DFT results

Compound & Symmetry & Theory & Wavelength (dip in reflectance) [nm] & Reflectance (dip in reflectance) [%] \\
\hline
RhPtZnAl & F-43m & r²SCAN & 420 & 36 \\
BaCdSb2 & I4/mmm & r2SCAN+rVV10 & 720 & 25 \\
La6Mg23Sb & Fm-3m & r²SCAN & 410 & 55 \\
copper antimony diselenide (CuSbSe2) & R3m & r2SCAN+rVV10 & 480 & 41 \\